Task: estimate the r2SCAN on r2SCAN+rVV10 geometries result for a surface Hf atom (bonded to 6 O, and to O of the adsorbate; 3.7 Å below the adsorbate-free surface's top heavy atom) beside reacted HCHO (turned into CH3O2 (with OH from the slab, on Hf)) on amorphous HfO<sub>2</sub> surface with OH at an areal density of 6.7 nm⁻² (coverage 0.84 per nm²) (remark: one small patch, and a learned potential made the glass; other products may be lower).
Answer: Bader effective charge of hafnium in the ground state 2.67 e and Bader charge on Hf in the core-hole state, including the charge of the hole 2.78 e